crystal	space group	functional	result
CoPdPt2	#166	DFT-r2SCAN	unscreened plasma energy of free electrons 6.89 eV; least unscreened plasma energy over polarisations 4.23 eV; plasmonic quality −ε1/ε2 at 633 nm 0.81; sunlight absorbed by an opaque piece 26 %; daylight through a 10 nm film 20 %; width of hyperbolic range 0.00 eV
Sc4CBi2	I4/mmm	DFT-r2SCAN	volume 21.9 Å³ per atom
Nb2RuAl3	#194	DFT-r2SCAN	unscreened plasma energy of free electrons 3.40 eV; least unscreened plasma energy over polarisations 3.24 eV; lowest plasmon 19.73 eV; plasmonic quality −ε1/ε2 at 633 nm 0.02; sunlight absorbed by an opaque piece 41 %; daylight through a 10 nm film 22 %
RbNa3Ag2Bi2	Pm	r2SCAN + spin-orbit coupling	valence spin splitting 33 meV; conduction spin splitting 18 meV; conduction spin splitting coefficient α 0.83 eV Å
Co3Ni2Pt4	C2/m	DFT-r2SCAN	calculated band gap 0.00 eV
SrBeNpN3	#11	DFT-HSE06	calculated band gap 2.43 eV
Ti4ZnC2As	#187	DFT-r2SCAN	colour CIELAB (L*) 73; colour CIELAB (a*) 0.00; colour CIELAB (b*) 1; colour CIELAB (C*) 1
EuGe2 (europium digermanide)	#65	DFT-r2SCAN	interband ε2 (3 eV) 9.4; interband ε2 (5 eV) 7.9